Calculated properties

## amorphous In-Ga oxide (In:Ga = 3:1), O atom (neighbours In at 2.14 Å (which has 4 O), In at 2.15 Å (5 O), In at 2.29 Å (5 O), In at 2.37 Å (6 O)), defect-free, quenched sample 6, 1 eV broadening, energy scale calibrated to ZnO's measured peak
r2SCAN with a full core hole results
remark: such values missed their lab check; a learned potential made the glass
onset of the O K-edge absorption (where the cross-section reaches 0.25 Mb): 531.46 eV
centroid of the O K-edge absorption (over 528 to 548 eV): 538.18 eV
peak energy of the O K-edge absorption (1st of 3 peaks): 532.8 eV
peak energy of the O K-edge absorption (2nd of 3 peaks): 537.6 eV
peak energy of the O K-edge absorption (3rd of 3 peaks): 544.0 eV

## amorphous ternary oxide containing indium and zinc in a mole ratio of 1 to 5, O atom (of a hydroxyl; neighbours Zn at 1.97 Å (which has 5 O), Zn at 2.05 Å (5 O), Zn at 2.09 Å (5 O); H at 0.969 Å; 0.97 Å from the defect) at interstitial H (charge +1; as a hydroxyl; nearest metals Zn at 2.4 Å, Zn at 2.5 Å, Zn at 2.5 Å, Zn at 2.6 Å and Zn at 2.6 Å), broadening width 1 eV, energies corrected to reproduce the experimental peak in ZnO
r2SCAN with half a core hole results
remark: such values missed their lab check; a learned potential made the glass; includes a lasting rearrangement of the glass
onset of the O K-edge absorption (where the cross-section reaches 0.25 Mb): 533.90 eV
centroid of the O K-edge absorption (over 528 to 548 eV): 540.33 eV
peak energy of the O K-edge absorption (1st of 2 peaks): 539.1 eV
peak energy of the O K-edge absorption (2nd of 2 peaks): 543.5 eV

## amorphous ternary oxide containing gallium and zinc in a mole ratio of 1 to 5, O atom (neighbours Ga at 1.85 Å (which has 4 O), Zn at 1.93 Å (4 O), Zn at 1.93 Å (4 O)), pristine structure from quench run 4, 1 eV line broadening, absolute energy scale set by the measured peak of ZnO
LAK with a full core hole on r2SCAN geometries results
remark: such values missed their lab check; a learned potential made the glass
onset of the O K-edge absorption (where the cross-section reaches 0.25 Mb): 532.00 eV
centroid of the O K-edge absorption (over 528 to 548 eV): 538.51 eV
peak energy of the O K-edge absorption (1st of 2 peaks): 534.9 eV
peak energy of the O K-edge absorption (2nd of 2 peaks): 537.6 eV

## a-In–Ga–Zn–O with cation ratio In:Ga:Zn = 2:2:1, O atom (neighbours Ga at 1.89 Å (which has 5 O), In at 2.06 Å (6 O), In at 2.25 Å (5 O)), pristine structure from quench run 6, 1 eV line broadening, absolute energy scale set by the measured peak of ZnO
r2SCAN with a full core hole results
remark: such values missed their lab check; a learned potential made the glass
onset of the O K-edge absorption (where the cross-section reaches 0.25 Mb): 531.40 eV
centroid of the O K-edge absorption (over 528 to 548 eV): 538.42 eV
peak energy of the O K-edge absorption (1st of 3 peaks): 533.0 eV
peak energy of the O K-edge absorption (2nd of 3 peaks): 536.0 eV
peak energy of the O K-edge absorption (3rd of 3 peaks): 539.5 eV